Simulation summary

Crystal; Space group; Functional; Formation energy per atom [eV/atom]
Zr2FeNi9; P4/mmm; MACE-MPA-0 (machine-learned potential); -0.3